Computed values

Q: What does LDA on r2SCAN+rVV10 geometries give for polar orthorhombic Pca2₁ HfO2 with La on an Hf site paired with a vacant O site at the 180° domain wall on (100) (with the tetragonal pattern reversed and the polar layers in register, charge +1, defect at (0, 0, 0) and (0.25, -0.25, -0.25) of the non-polar parent's cell, 3-fold O site, one defect per 51 Å² of wall, wall moving with oxygen crossing the cation plane) (remark: not checked against measurements)?
A: The barrier to domain-wall motion in the defect-free reference, same wall area is 0.124 eV.

Q: What does LDA on r2SCAN+rVV10 geometries give for V_O at the 180° (100) domain wall in orthorhombic Pca2_1 HfO2 (with the tetragonal pattern reversed and the polar layers in register, charge +1, defect at (0.25, 0.75, 0.25) of the non-polar parent's cell, 3-fold O site, one defect per 51 Å² of wall, wall moving with oxygen crossing the cation plane) (remark: not checked against measurements)?
A: The barrier to domain-wall motion in the defect-free reference, same wall area is 0.124 eV.

Task: estimate the HSE06 on r2SCAN+rVV10 geometries result for Al substituting for Hf at the 180° domain wall on (110) in ferroelectric orthorhombic (Pca2_1) Hf0.5Zr0.5O2 (with the tetragonal pattern reversed and the polar layers in register, cations ordered in planes that alternate along c, charge -1, defect at (0.5, 0.5, 0) of the non-polar parent's cell, one defect per 74 Å² of wall, wall moving with oxygen crossing the cation plane) (remark: not checked against measurements; depends on the cell's width).
Answer: barrier to domain-wall motion in the defect-free reference, same wall area 0.283 eV

Q: What does r2SCAN on r2SCAN+rVV10 geometries give for an O vacancy at the 180° domain wall on (10-10) in wurtzite ZnO (the zigzag inversion boundary IDB*, charge +2, one defect per 201 Å² of wall, wall moving held flat) (remark: not checked against measurements)?
A: The barrier to domain-wall motion in the defect-free reference, same wall area is 2.891 eV.

Task: estimate the r2SCAN+rVV10 result for Gd substituting for Hf at the 180° domain wall on (100) in ferroelectric orthorhombic (Pca2_1) HfO2 (with the tetragonal pattern kept and the polar layers in register, charge -1, defect at (0.5, 0, 0.5) of the non-polar parent's cell, one defect per 51 Å² of wall, wall moving with oxygen staying in its cation tetrahedron) (remark: not checked against measurements; depends on the cell's width).
Answer: barrier to domain-wall motion in the defect-free reference, same wall area 0.308 eV

Q: What does HSE06 on r2SCAN+rVV10 geometries give for Si in place of Al at the 180° domain wall on (21-30) in wurtzite AlN (an IDB* with a kink every 2½ cells, whose step moves those kinks, at -2% biaxial strain across the polar axis, charge +1, one defect per 81 Å² of wall) (remark: not checked against measurements)?
A: The barrier to domain-wall motion in the defect-free reference, same wall area is 1.235 eV.

Task: estimate the r2SCAN+rVV10 result for O dopant on the N sublattice at the (10-10)-plane 180° domain wall in wurtzite AlN (the zigzag inversion boundary IDB*, charge +1, one defect per 93 Å² of wall, wall moving held flat) (remark: not checked against measurements).
Answer: barrier to domain-wall motion in the defect-free reference, same wall area 3.109 eV

Q: What does HSE06 on r2SCAN+rVV10 geometries give for Nb in place of Li at the 180° domain wall on (11-20) in R3c LiNbO3 (the Y wall, charge +4, defect at (0.25, 0.25, 0.25) of the non-polar parent's rhombohedral cell, one defect per 82 Å² of wall) (remark: not checked against measurements)?
A: The barrier to domain-wall motion in the defect-free reference, same wall area is 0.219 eV.

Q: What does HSE06 on r2SCAN+rVV10 geometries give for polar orthorhombic Pca2₁ Hf0.5Zr0.5O2 with La on an Hf site paired with a vacant O site at the 180° domain wall on (010) (with the tetragonal pattern kept and the polar layers in register, cations ordered in planes that alternate along c, charge +1, defect at (0, 0, 0) and (-0.25, -0.25, -0.25) of the non-polar parent's cell, 3-fold O site, one defect per 53 Å² of wall, wall moving with oxygen staying in its cation tetrahedron) (remark: not checked against measurements)?
A: The barrier to domain-wall motion in the defect-free reference, same wall area is 0.145 eV.

Task: estimate the PBEsol on r2SCAN+rVV10 geometries result for N in place of O at the 180° domain wall on (100) in polar orthorhombic (Pca21) Hf0.5Zr0.5O2 (with the tetragonal pattern reversed and the polar layers in register, cations ordered in planes that alternate along c, charge -1, defect at (0.25, 0.75, 0.25) of the non-polar parent's cell, 3-fold O site, one defect per 51 Å² of wall, wall moving with oxygen crossing the cation plane) (remark: not checked against measurements).
Answer: barrier to domain-wall motion in the defect-free reference, same wall area 0.116 eV

Q: What does HSE06 on r2SCAN+rVV10 geometries give for wurtzite AlN with Sc on an Al site and O on an N site, paired, at the 180° domain wall on (11-20) (the armchair inversion boundary, charge +1, defect at (0.333, 0.667, 0) and (-0.333, 0.333, 0) of the non-polar parent's cell, one defect per 107 Å² of wall, wall moving held flat) (remark: not checked against measurements)?
A: The barrier to domain-wall motion in the defect-free reference, same wall area is 2.017 eV.

Q: What does r2SCAN on r2SCAN+rVV10 geometries give for V_O at the 180° (100) domain wall in orthorhombic Pca2_1 Hf0.5Zr0.5O2 (with the tetragonal pattern kept and the polar layers in register, cations ordered in planes that alternate along c, charge 0, defect at (0.25, 0.25, 0.25) of the non-polar parent's cell, 4-fold O site, one defect per 51 Å² of wall, wall moving with oxygen staying in its cation tetrahedron) (remark: not checked against measurements; depends on the cell's width)?
A: The barrier to domain-wall motion in the defect-free reference, same wall area is 0.292 eV.

Task: estimate the r2SCAN+rVV10 result for a vacancy of O at the 180° domain wall on (100) in tetragonal BaTiO3 (with a and b clamped to SrTiO3, charge +2, defect at (0.5, 0, 0.5) of the non-polar parent's cell, one defect per 65 Å² of wall, wall moving held flat) (remark: not checked against measurements).
Answer: barrier to domain-wall motion in the defect-free reference, same wall area 0.296 eV

Task: estimate the r2SCAN+rVV10 result for Si in place of Hf at the 180° domain wall on (100) in polar orthorhombic (Pca21) HfO2 (with the tetragonal pattern kept and the polar layers in register, charge 0, defect at (0, 0, 0) of the non-polar parent's cell, one defect per 51 Å² of wall, wall moving with oxygen staying in its cation tetrahedron) (remark: not checked against measurements; depends on the cell's width).
Answer: barrier to domain-wall motion in the defect-free reference, same wall area 0.308 eV

Task: estimate the LDA on r2SCAN+rVV10 geometries result for an Sc_Al–V_N pair at the 180° domain wall lying in the (10-10) plane of wurtzite AlN (the zigzag inversion boundary IDB*, charge +1, defect at (0.333, 0.667, 0) and (0.333, 0.667, 0.5) of the non-polar parent's cell, one defect per 93 Å² of wall, wall moving held flat) (remark: not checked against measurements).
Answer: barrier to domain-wall motion in the defect-free reference, same wall area 2.976 eV

Q: What does r2SCAN+rVV10 give for Ga in place of Zn at the 180° domain wall on (10-10) in wurtzite ZnO (the zigzag inversion boundary IDB*, charge +1, one defect per 101 Å² of wall, wall moving held flat) (remark: not checked against measurements)?
A: The barrier to domain-wall motion in the defect-free reference, same wall area is 1.500 eV.